| Crystal | Space group | System | Method | Remark | E_f [eV] |
|---|---|---|---|---|---|
| InB3P2As2 | Amm2 | neutral As vacancy, 72-atom cell, from the pure elements | GGA-PBEsol | - | -0.84 |
| Ba2Au5Ag5 | Pmmm | neutral missing Ag atom (next to 3 Ag and 5 Au), 24-site supercell, all Δμ = 0 relative to the elemental phases | GGA-PBEsol | - | 0.81 |
| Ca6Zn5Sn | Immm | neutral Ca vacancy (next to 6 Ca, 2 Sn and 6 Zn), 24-atom cell, from the pure elements | r²SCAN | - | 1.53 |
| Pd2AuSi4 | R-3m | neutral Si-on-Au antisite, 28-atom cell, from the pure elements | LDA | doubtful: it includes the strain energy of another functional's geometry | 0.66 |
| Pb7Se3Te4 | P1 | neutral Te vacancy (site 1 of 4), 42-atom cell, from the pure elements | HSE | - | 2.26 |
| CdZn3STe3 | Pm | neutral missing Te atom (site 6 of 6), 32-site supercell, all Δμ = 0 relative to the elemental phases | r²SCAN | - | 3.50 |
| W2Mo13 | P-1 | neutral missing Mo atom (site 6 of 7), 30-atom cell, Mo-rich growth conditions | r2SCAN+SOC | doubtful: it includes the strain energy of another functional's geometry | 3.26 |
| InGaPSb | I212121 | neutral Ga-on-Sb antisite defect, 32-site supercell, all Δμ = 0 relative to the elemental phases | HSE | doubtful: it includes the strain energy of another functional's geometry | 1.91 |
| Y2Pt9Ag | P4/mmm | neutral Y-on-Pt antisite defect (site 4 of 4), 24-site supercell, all Δμ = 0 relative to the elemental phases | MACE-MPA-0 (machine-learned potential) | - | -1.92 |
| Mg5Zn3O8 | Pm | neutral O vacancy (site 6 of 8), 32-atom cell, from the pure elements | r²SCAN | - | 5.84 |
| Co3Cu2 | Cm | neutral interstitial N atom, 30-atom cell, Cu-rich growth conditions | r²SCAN | - | 0.72 |
| Sc6Si2Te3Se | P-1 | neutral Se-on-Te antisite defect (site 1 of 2), 36-site supercell, all Δμ = 0 relative to the elemental phases | HSE | doubtful: it includes the strain energy of another functional's geometry | -0.80 |
| TiMo5Pt2 | P-4m2 | neutral interstitial H atom, 32-site supercell, all Δμ = 0 relative to the elemental phases | PET-MAD-S 1.6 (machine-learned potential) | - | 0.02 |
| CrNbCN | P4/mmm | neutral C vacancy, 32-atom cell, from the pure elements | HSE | doubtful: it includes the strain energy of another functional's geometry | 0.47 |
| Sc4RuCu2Zn | R-3m | neutral missing Sc atom (next to 4 Cu, 3 Ru, 6 Sc and 1 Zn), 32-site supercell, all Δμ = 0 relative to the elemental phases | r²SCAN | - | 3.06 |
| Hf2TaS5Te | P3m1 | neutral Hf self-interstitial, 36-site supercell, all Δμ = 0 relative to the elemental phases | rVV10 | - | -1.15 |